First-principles data

We ran r²SCAN+rVV10 on CsCdI3 [Pnma] (remark: the crystal is unstable) and found that its energy required to release solid I is 0.93 eV/atom.